O vacancy with added H and F near the a-SiO2/a-InGaZnO4 interface (model 2), 1.2 angstroms inside the InGaZnO4 (amorphous) from interface 1 by r2SCAN (remark: one site in one model; the defect moves or rebonds away from this site; a nearby site is lower; a lower structure may be missing; not checked against measurements) -> passivation reaction energy (negative if exothermic) exchanging atoms with H2 molecules and F2 molecules (Fermi level at mid-gap of amorphous InGaZnO4) -4.87 eV, passivation reaction energy (negative if exothermic) from HF (Fermi level at mid-gap of amorphous InGaZnO4) -2.05 eV
near-interface O vacancy with both H and F added, for a-HfO2 on a-In3GaZn2O8, 0.1 angstroms inside the HfO2 (amorphous) from interface 1 by r2SCAN (remark: one site in one model; a lower structure may be missing; not checked against measurements) -> passivation reaction energy (negative if exothermic) exchanging atoms with H2 molecules and F2 molecules (Fermi level at mid-gap of amorphous In3GaZn2O8) -4.41 eV, passivation reaction energy (negative if exothermic) from HF (Fermi level at mid-gap of amorphous In3GaZn2O8) -1.59 eV
near-interface O vacancy with both H and F added, for a-Al2O3 on a-InGaZnO4, 0.7 angstroms inside the InGaZnO4 (amorphous) from interface 2 by r2SCAN (remark: one site in one model; a lower structure may be missing; an unsure charge correction; not checked against measurements) -> passivation reaction energy (negative if exothermic) exchanging atoms with H2 molecules and F2 molecules (Fermi level at mid-gap of amorphous InGaZnO4) -6.04 eV, passivation reaction energy (negative if exothermic) from HF (Fermi level at mid-gap of amorphous InGaZnO4) -3.22 eV